Eu2HgBi (Fm-3m)
functional: PBEsol
calculated bandgap energy: 0.00 eV

ZrSn2TiO8 (I-4)
functional: PBE
density: 6.111 g cm⁻³
mean NN distance: 1.971 angstrom
a-axis length: 5.063 angstrom
c: 10.69 angstrom
average distance from the Ti site to its 4 nearest neighbors: 1.877 angstrom

In2AlAs3 (P3m1)
functional: PBEsol
calculated bandgap energy: 0.17 eV

YZrPt4 (F-43m), at 15 GPa
functional: r2SCAN+rVV10
DOS near EF (about ±0.2 eV): 0.554 states/eV per atom